With r²SCAN on r²SCAN+rVV10 geometries, we obtain for a C atom (in C3H7ClSi; bonded to 2 H and 2 C) of the adsorbed product of the step O-H* + O-Si(nPr)Cl2* → (O)2Si(nPr)Cl* + HCl (earlier: Si(nPr)Cl3 binds at O-H and loses Cl as HCl) on a-SiO₂ functionalized with OH at 4.1 groups/nm² (coverage 0.69 per nm²) (remark: one small patch, and a learned potential made the glass; the surface is metastable, as it has a lower form; the product may have lower forms) a C Bader charge (ground state) of -0.01 e, a Bader atomic charge q(C) in the core-hole final state, hole charge counted of -1.07 e and an increase in the adsorbate's Bader electron population with the core hole (an overestimate of the charge transfer) of 0.08.